Calculations on a Cl atom (bonded to Ta, and to Co of the surface; one of 2 alike) of intact adsorbed TaCl5 on uncovered (0001) face of cobalt (coverage 1.19 per nm²) with r2SCAN ΔSCF on r2SCAN+rVV10 geometries (remark: its lab check passed, but had no case like this) yield a Cl 2p3/2 core-level binding energy relative to E_F (calibrated against one experimental peak) of 198.77 eV.